the monoclinic Ga₉Ag₂Mg₃ (0 1 0) surface [C2/m, no. 12] (film thickness 9.6 Å) was studied in HSE06, where its workfunction equals 4.33 eV.

An I-for-Se substitution (I_Se) (2-fold site) in a sheet of SbGaSe₂Te (1 in every 8 substituted) was studied in GGA-PBEsol (remark: doubtful), where its workfunction equals 5.00 eV.

the tetragonal NiMgN (1 1 0) surface [P4/mmm, no. 123] (film thickness 6.6 Å) was studied in PBEsol+SOC, where its workfunction equals 4.11 eV.

The (10-10) surface of CaMgPt2Al2 [P-3m1] (7.6 Å film) was studied in r²SCAN, where its workfunction equals 4.29 eV.

A Sb-for-Te substitution (Sb_Te) in a sheet of Te₂As₂Se (1 in every 24 substituted) was studied in r²SCAN, where its workfunction equals 5.11 eV.

Within r2SCAN+SOC, the (001) surface of BaIrP [Cmce] (11.5 Å film) is found to have a workfunction of 3.83 eV.

Within TASK, Nb substituting for Zr in a sheet of ZrTiS4 (1 in 6) is found to have a workfunction of 5.43 eV.

Within r²SCAN, the tetragonal Ir₂TaTi (1 1 0) surface [P4/mmm, no. 123] (film thickness 8.2 Å) is found to have a workfunction of 4.58 eV.